1. AcIO5 (C2/c): r2SCAN meta-GGA energy separation between the two highest valence bands 0.00 eV
2. BaNb2O6 (C2221): r2SCAN meta-GGA energy separation between the two highest valence bands 0.00 eV
3. C14H13N3O2S (P-1): r2SCAN+rVV10 energy separation between the two highest valence bands 0.00 eV
4. ClFOPb2 (Cmme): r2SCAN meta-GGA energy separation between the two highest valence bands 0.00 eV
5. Cs3Na2P3Sn (Cmce): r2SCAN+rVV10 energy separation between the two highest valence bands 0.00 eV
6. Er3S6Sm (P21/m): r2SCAN meta-GGA energy separation between the two highest valence bands 0.35 eV
7. AgScSnSeS2 (Cmcm): r2SCAN meta-GGA energy separation between the two highest valence bands 0.06 eV
8. C8H9NO5S (P-1): r2SCAN+rVV10 energy separation between the two highest valence bands 0.02 eV